Simulation summary

Within PBE+D3(BJ), a 2D form of In₄Se₃S in Pm (thickness 1 layer) is found to have a formation energy from the elements of -0.44 eV per atom.
Within PET-OMat-S (machine-learned potential), Ca₂Pd₂Ge in Fdd2 is found to have a formation energy from the elements of -0.79 eV per atom.
Nb₂SC MAX phase was studied in PBEsol, where its formation energy from the elements equals -0.95 eV per atom.
Within PBE+D3(BJ), Sb2SeTe2 in R3m is found to have a formation energy from the elements of -0.18 eV per atom.
Within PBE, WTiN₂ in P-3m1 is found to have a formation energy from the elements of -0.98 eV per atom.
Within LDA, B2NP in R3m (remark: doubtful: it includes the strain energy of another functional's geometry) is found to have a formation energy from the elements of -0.45 eV per atom.
Within MACE-MPA-0 (machine-learned potential), dicobalt carbide in Pnnm is found to have a formation energy from the elements of 0.11 eV per atom. Experimentally, it has a formation enthalpy of 16.7 kJ/mol (298 K).
Th₄As₃PTe₄ in I-42m was studied in LDA (remark: doubtful: it includes the strain energy of another functional's geometry), where its formation energy from the elements equals -1.18 eV per atom.
Within MACE-MPA-0+D3(BJ) (machine-learned potential), a 2D form of BiSbSTe₂ in C2/m (thickness 1 layer) is found to have a formation energy from the elements of -0.21 eV per atom.
HfZrNi₂Sn₂ in R3m was studied in PET-OMat-S+D3(BJ) (machine-learned potential), where its formation energy from the elements equals -0.70 eV per atom.
SnPt₃S₃Se₃Te₂ in Pm was studied in PBE (remark: doubtful: it includes the strain energy of another functional's geometry), where its formation energy from the elements equals -0.32 eV per atom.
Within PET-OMat-S (machine-learned potential), Ni₃Cu₂Al₅ in P4/mmm is found to have a formation energy from the elements of -0.49 eV per atom.
Within PET-OMAD-S (machine-learned potential), YInN2 in R-3m is found to have a formation energy from the elements of -0.88 eV per atom.
Within PET-OMat-S (machine-learned potential), ZnCdSeS in Pm is found to have a formation energy from the elements of -0.68 eV per atom.
A sheet of SnPtSe4 in P2/m (1 layer) was studied in PBE+D3(BJ), where its formation energy from the elements equals -0.26 eV per atom.
Within PBEsol, BaSr₂Sc₂S₆ in I4mm is found to have a formation energy from the elements of -2.02 eV per atom.